Simulation summary

r2SCAN run on K₃TaNb₂O₉ (potassium tantalum niobium oxide) (space group Cmm2, no. 35) finished: magnetization M = 0.0 μB/atom
r2SCAN run on ZnO (zinc oxide) finished: magnetization M = 0.0 μB/atom; vs experiment: ZnO (P63mc): saturation moment per atom = 0.0045 μB (298 K, defect-induced magnetism, 480 nm thick film, maximum versus thickness; bulk is diamagnetic, SQUID magnetometry)
r2SCAN run on MgHfF₆ (magnesium hafnium fluoride) (space group Fm-3m, no. 225) finished: magnetization M = 0.0 μB/atom
PBEsol run on LiCu₄O₅ (lithium copper oxide) (space group I4/m, no. 87) finished: magnetization M = 0.0 μB/atom
r2SCAN run on pyrochlore Zr₂Bi₂O₇ finished: magnetization M = 0.0 μB/atom
r2SCAN+rVV10 run on InGaSe₂ (indium gallium selenide) (space group P6₃mc, no. 186) finished: magnetization M = 0.0 μB/atom
r2SCAN run on Sc3Co7B2 (space group R-3m) finished: magnetization M = 0.0 μB/atom
r2SCAN+rVV10 run on AlCdMg₃AgY₃K₃Se₅S₇ (space group P1, no. 1) finished: magnetization M = 0.0 μB/atom
HSE06 run on MgGeV2O8 (space group C2/m) finished: magnetization M = 0.0 μB/atom
r2SCAN run on Ba3O (space group C2221) (remark: the magnetic order is undecided) finished: magnetization M = 0.0 μB/atom
r2SCAN run on CsZnP (cesium zinc phosphide) (space group P-6m2, no. 187) finished: magnetization M = 0.0 μB/atom
r2SCAN run on MoOsB₂ (molybdenum osmium boride) (space group Pmc2₁, no. 26) finished: magnetization M = 0.0 μB/atom
PBEsol run on Lu4Hf6Ga2N5 (space group C2/m) finished: magnetization M = 0.0 μB/atom
r2SCAN+D4 run on CuTe₂ (copper telluride) (space group P-3m1, no. 164) finished: magnetization M = 0.0 μB/atom
r2SCAN run on Mn₃V₃O₈ (manganese vanadium oxide) (space group C2/m, no. 12) finished: magnetization M = 0.3 μB/atom
r2SCAN run on Fe-Pt compound Fe₁₇Pt₂ (space group Fmmm, no. 69) finished: magnetization M = 2.4 μB/atom
r2SCANh run on Zr₂N₂Po (space group P4₂/nmc, no. 137) finished: magnetization M = 0.0 μB/atom
r2SCAN run on Fe3CoAlSi3 (space group R3) finished: magnetization M = 0.5 μB/atom
r2SCAN run on CaGd₅Y₂N₈ (calcium gadolinium yttrium nitride) (space group I4/mmm, no. 139) finished: magnetization M = 2.1 μB/atom
LDA run on Re2B (space group Fddd) finished: magnetization M = 0.0 μB/atom
HSE06 run on Mn₁₂Ge₁₁O₃₆C (space group P1, no. 1) (remark: the magnetic order is undecided) finished: magnetization M = 0.0 μB/atom
r2SCAN+rVV10 run on InTe (indium telluride) (space group C2/m, no. 12) finished: magnetization M = 0.0 μB/atom
r2SCAN run on Ni3RhSe8 (space group R-3) (remark: the magnetic order is undecided) finished: magnetization M = 0.1 μB/atom
r2SCAN run on LiSn₂N₃ (lithium tin nitride) (space group Cmc2₁, no. 36) finished: magnetization M = 0.0 μB/atom
HSE06 run on TlGaO₃ (thallium gallium oxide) (space group C2/m, no. 12) finished: magnetization M = 0.0 μB/atom
r2SCAN+rVV10 run on In-Sn compound InSn₃ (space group P-4m2, no. 115) finished: magnetization M = 0.0 μB/atom
r2SCAN+rVV10 run on Nb₂KrF₁₂ (space group C2/m, no. 12) finished: magnetization M = 0.0 μB/atom
HSEsol run on HgIn₃Ge₃TaO₁₄ (space group R-3m, no. 166) finished: magnetization M = 0.0 μB/atom
OFR2 run on Pt-Co-Ga compound Pt₂CoGa (space group I4/mmm, no. 139) finished: magnetization M = 0.5 μB/atom
r2SCAN+rVV10 run on K4IrCuSn9 (space group I4mm) finished: magnetization M = 0.0 μB/atom
r2SCAN+rVV10 run on RbGe₄Nb₁₆Te₁₆ (space group P4/m, no. 83) finished: magnetization M = 0.0 μB/atom
r2SCAN+rVV10 run on Sn₃Na₂B₃N₃Se₄ (space group P321, no. 150) finished: magnetization M = 0.0 μB/atom